r2SCAN+rVV10 predicts that tetragonal Hg2In2Sr (I4/mmm) has an E_f of -0.4 eV atom⁻¹.